First-principles data

r2SCAN+rVV10 with HSE06 band edges predicts that a native Te interstitial (Te_i) in GeSb2Te4 (GST124) [No. 160] (remark: further charges may be stable) has a (0/2-) CTL above the VBM of 0.04 eV and a (0/2-) CTL below the CBM of 0.36 eV.
HSE06 gives a vacant Se site (Va_Se) in Li8N2Se [No. 109] (remark: further charges may be stable) a (2+/+) CTL above the VBM of 0.93 eV, a (2+/+) CTL below the CBM of 2.08 eV, a (+/0) CTL above the VBM of 1.53 eV and a (+/0) CTL below the CBM of 1.47 eV.